Computed values

At the r2SCAN meta-GGA level, PdAuIn3 (P2/m) (1 + 1 superlattice) shows a cell volume per atom of 21.2 Å³/atom.
At the MACE-MPA-0 (machine-learned potential) level, Ti2W4MnCo (P21/m) (2 + 2 superlattice) shows a B_0 of 231 GPa.
At the DFT (PBEsol) level, CHgN2 (R-3m) (remark: doubtful) shows a low-frequency dielectric constant of 20.0.
At the EAM (force field) level, Ni6PdPt (P-3m1) (2 + 2 superlattice) shows a G_VRH of 58.16 GPa, a polycrystalline Young's modulus (Hill) of 157.5 GPa, a Poisson's ratio (Hill) of 0.354, a polycrystalline P-wave velocity of 4.719 km s⁻¹, a transverse sound velocity v_t of the polycrystalline aggregate of 2.241 km s⁻¹ and a θ_D from the mean sound velocity of 330.5 K.